First-principles data

crystal, symmetry, case, method, specific surface energy [J m⁻²]
CsCl-type LuZn, -, (100) surface plane, DFT-r2SCAN, 1.55
AgCdGaTe3, #8, (51-2) surface plane, DFT-r2SCAN, 0.27
Bi2SbTe3, #164, (0001) surface plane, r2SCAN+D4, 0.13
Zn3BeTe4, P-43m, (100) surface, r2SCAN+rVV10, 0.63